Q: What does DFT-r2SCAN give for ordered Mg₀.₃Zn₀.₇Te [P4̄m2, no. 115]?
A: The volume is 30 Å³/atom.